Calculations on Na₂MoO₂Te₂ (space group C2/c) with DFT-PBEsol yield a mean distance from the Te site to its first shell of neighbours of 2.569 Å.
With SCAN+rVV10, we obtain for FrAg₃S₂ (space group P-3m1) a calculated band gap of 2.23 eV.
With r2SCAN50, we obtain for HfTi₂GeC₄ (space group P3m1) (on the lattice of HfTi2SiC4) a calculated band gap of 3.78 eV.
Calculations on ScCu₄Al (space group F-43m) with PET-MAD-S 1.6 (machine-learned potential) (remark: without LO-TO splitting) yield a top optical phonon of 343 cm⁻¹.
With PET-OMat-S (machine-learned potential), we obtain for Ti3Zn2Al (space group P4/mmm) an energy of formation of -0.28 eV per atom.
With r2SCAN-L, we obtain for Zr₄TiNbN₆ (space group P3m1) a density of states within about 0.4 eV of the Fermi level of 0.373 states/eV per atom.
With DFT-r2SCAN, we obtain for Cs2OsO2F4 (space group C2/m) (-1.2% uniaxial strain along [001]) a volume of 18.7 Å³ per atom.
Calculations on Al2BAs3 (space group I-4m2) with DFT-r2SCAN yield a calculated band gap of 1.14 eV.
Calculations on La₄Ga₂O (space group I4/mmm) with DFT-PBEsol (remark: without LO-TO splitting) yield a top optical phonon of 375 cm⁻¹.
Calculations on CoSb2-type iridium dinitride (-1.2% uniaxial strain along [010]) with DFT-PBEsol yield an energy relative to the unstrained cell of 3.570 meV/atom and a uniaxial stress, positive in tension of -10.66 GPa.
Calculations on Ti₄Co₃Cu (space group Pmmm) with MVS yield a net moment of 0.21 μB per atom.
With DFT-PBEsol, we obtain for CsRb₅C₂O₆F₂ (space group Pm) a mean electron mass of 0.53 electron masses.
With PBEsol+SOC, we obtain for InScCu₄ (space group F-43m) a density of states within about 0.2 eV of the Fermi level of 0.114 states/eV per atom.
Calculations on Sr₂SnS₄ (space group P2₁/m) with PET-MAD-S 1.6 (machine-learned potential) (remark: without LO-TO splitting) yield a top optical phonon of 383 cm⁻¹.
Calculations on WPt5 (space group R32) with SevenNet-0 (machine-learned potential) yield a lowest optical phonon at the zone centre (negative if imaginary) of 45.12 cm⁻¹.
Calculations on Cr₇Al₂ (space group P-3m1) with DFT-HSE06 yield a calculated band gap of 0.00 eV.
Calculations on Ac₂YTl₃Te₆ (space group C2/m) with PET-MAD-S 1.6 (machine-learned potential) yield a shear modulus (Hill average) of 16.61 GPa, a Young's modulus (Hill average) of 41.26 GPa, a highest zone-centre vibration of the computed cell of 144.1 cm⁻¹, an energy of mixing from AcTlTe2 and YTlTe2 in the R-3m structure of 13.86 meV/atom, a Poisson's ratio (Hill average) of 0.242 and a longitudinal speed of sound in a polycrystal of 2.665 km/s.
Calculations on AlHfZn₄ (space group P6/mmm) with DFT-r2SCAN yield a resistivity times mean free path, ρλ (along c) of 10.80 10⁻¹⁶ Ω m².
With DFT-HSE06, we obtain for La₂MoWN₆ (space group Pm) an energy of formation of -0.96 eV per atom.
With r2SCAN+D4, we obtain for MgCd₂ZnS₄ (space group Pm) a volume of 22.9 Å³ per atom.
With DFT-r2SCAN, we obtain for AgZnGaSe₃ (space group Cm) a lowest optical phonon at the zone centre (negative if imaginary) of 35.03 cm⁻¹, a mean lattice thermal conductivity at 300 K of 2.486 W/(m K) and a mean lattice thermal conductivity at 300 K with a single isotope of each element of 2.508 W/(m K).
Calculations on CrFePt₂ (space group I-4m2) with DFT-HSE06 yield a density of states within about 0.2 eV of the Fermi level of 0.383 states/eV per atom and a largest spin moment on one atom of 3.702 μB.
With rev-vdW-DF2, we obtain for Sr₂PtGe (space group Amm2) a density of states within about 0.2 eV of the Fermi level of 0.643 states/eV per atom and a mean Fermi velocity of 3.680 10⁵ m/s.
Calculations on Cd₄SSe₃ (space group Pm) (+1.6% biaxial strain in the (001) plane, other dimensions held) with Stillinger-Weber (force field) yield a lowest optical phonon at the zone centre (negative if imaginary) of 75.60 cm⁻¹.
With DFT (LDA), we obtain for InSnIBr2 (space group C2/m) a volume of 33.9 Å³ per atom.
Calculations on Ta₂WZrC₄ (space group Cmmm) with DFT-HSE06 yield a calculated band gap of 0.00 eV.
Calculations on scandium oxysulphide (space group P-3m1) (-1.5% uniaxial strain along [0001]) with DFT-PBEsol (remark: without LO-TO splitting) yield a top optical phonon of 509 cm⁻¹.
With DFT-PBEsol, we obtain for FeSi-type RuGe (remark: without LO-TO splitting) a top optical phonon of 300 cm⁻¹.
With DFT-PBEsol, we obtain for Sc4La (space group I4/m) a longitudinal speed of sound in a polycrystal of 4.301 km/s, a transverse speed of sound in a polycrystal of 2.289 km/s and an elastic Debye temperature of 258.5 K.
Calculations on Ba₂CaRuSe₆ (space group I4/m) with DFT-PBEsol yield a bulk modulus of 54 GPa.
With PET-MAD-S 1.6 (machine-learned potential), we obtain for Ruddlesden-Popper dibarium stannate (space group I4/mmm) a mean lattice thermal conductivity at 300 K of 6.090 W/(m K), a lattice thermal conductivity across the c axis at 300 K of 7.017 W/(m K), a lattice thermal conductivity along the c axis at 300 K of 4.236 W/(m K) and a mean lattice thermal conductivity at 300 K with a single isotope of each element of 6.126 W/(m K).
Calculations on NbNi₆Ge (space group P-6m2) with DFT (LDA) yield a volume of 11.2 Å³ per atom.